DFT results

Formula & System & Method & Remark & Lower limit of log10 of the uptake rate on H-terminated Si(110) over that on HfO2 (250 °C) & Upper limit of log10 of the uptake rate on H-terminated Si(110) over that on HfO2 (250 °C) \\
\hline
Si(110), with one H on each top Si atom versus amorphous HfO2 with 6.7 OH per nm² & initial uptake of MoO2Cl2 after the inhibitor butanethiol (100 Pa; a full layer wherever it stays), precursor partial pressure 10 Pa & transition-state theory on optB88-vdW//r2SCAN+rVV10 (no better than guessing on published processes) & r2SCAN+rVV10 missed its lab check on sticking probabilities; first steps on ideal surfaces, not a film's selectivity; one patch of a glass that a learned potential made; the limits are for a further step that takes 1 s or no time; this approach missed its lab check on selectivity; uptake on H-terminated Si(110) is rough & -10.6 & -5.8 \\